Simulation summary

Calculations on Ba2BrN2 [C2/c, no. 15] with HSE06 yield a lowest optical phonon at the zone centre (negative if imaginary) of 67.66 cm⁻¹.